[DFT (LDA)] Mo2V2S3Se5 (space group P3m1), Fe substituting for V (next to 6 Se), 1 in 6: D(E) averaged from about 0.4 eV below to about 0.4 eV above E_F = 0.303 states/eV per atom, spin polarization P close to the Fermi level = -5.37 %, net μ_spin per cell = 1.368 Bohr magnetons, largest atomic spin magnetic moment = 0.477 Bohr magnetons
[r2SCAN+SOC] γ-CMo, point defect Si_{C}, 1 out of 18: D(E) averaged from about 0.4 eV below to about 0.4 eV above E_F = 0.241 states/eV per atom
[DFT (r2SCAN)] AuCu5Pt2 (space group No. 139): D(E) averaged from about 0.4 eV below to about 0.4 eV above E_F = 0.388 states/eV per atom
[HSE12s] CaCo2GeSi (space group No. 107), point defect In_{Ge}, 11.1% In-doped: D(E) averaged from about 0.4 eV below to about 0.4 eV above E_F = 0.231 states/eV per atom
[hybrid DFT (HSE06)] Hf2PtGe2 (space group C2/m): D(E) averaged from about 0.4 eV below to about 0.4 eV above E_F = 0.288 states/eV per atom
[DFT-PBEsol] Al4Fe4Ga4Sc (space group No. 139), point defect Fe_{Al}^{0}, 26-atom supercell: D(E) averaged from about 0.4 eV below to about 0.4 eV above E_F = 0.606 states/eV per atom, spin polarization P close to the Fermi level = -21.06 %, net μ_spin per cell = 13.27 Bohr magnetons, largest atomic spin magnetic moment = 2.179 Bohr magnetons
[SCAN+rVV10] Al3Pd (space group No. 62), point defect V_{Al}^{0} (site 2 of 2), 32-atom supercell: D(E) averaged from about 0.4 eV below to about 0.4 eV above E_F = 0.300 states/eV per atom
[OFR2] La3Cu3Al (space group P21/m): D(E) averaged from about 0.4 eV below to about 0.4 eV above E_F = 0.904 states/eV per atom
[r2SCAN+SOC] C6Nb2Ta3V (space group No. 12), point defect v_{Nb}^{0}, 36-atom supercell: D(E) averaged from about 0.4 eV below to about 0.4 eV above E_F = 0.331 states/eV per atom
[optB88-vdW] W (space group Im-3m), Ta substituting for W, 1 in 32: D(E) averaged from about 0.4 eV below to about 0.4 eV above E_F = 0.520 states/eV per atom
[DFT-PBEsol] CrIrTi2 (space group No. 123): D(E) averaged from about 0.4 eV below to about 0.4 eV above E_F = 0.825 states/eV per atom
[DFT (r2SCAN)] Fe2NiPd5 (space group No. 139): D(E) averaged from about 0.4 eV below to about 0.4 eV above E_F = 0.701 states/eV per atom, spin polarization P close to the Fermi level = -57.09 %, largest atomic spin magnetic moment = 3.438 Bohr magnetons
[DFT-PBEsol] HfMgZn2 (space group No. 225), point defect Au_{Zn}, 1 out of 16: D(E) averaged from about 0.4 eV below to about 0.4 eV above E_F = 0.324 states/eV per atom
[vdW-DF3-opt2] Nb4Ti4Zn (space group No. 139), point defect Zn_{Nb}^{0}, 27-atom supercell: D(E) averaged from about 0.4 eV below to about 0.4 eV above E_F = 1.205 states/eV per atom
[TM] Ag3Br2Cl3 (space group No. 8): D(E) averaged from about 0.4 eV below to about 0.4 eV above E_F = 0.413 states/eV per atom
[DFT (r2SCAN)] Co7LiMn4Si4 (space group No. 227), dopants far apart: D(E) averaged from about 0.4 eV below to about 0.4 eV above E_F = 0.333 states/eV per atom, spin polarization P close to the Fermi level = 43.33 %, net μ_spin per cell = 38.77 Bohr magnetons, largest atomic spin magnetic moment = 3.295 Bohr magnetons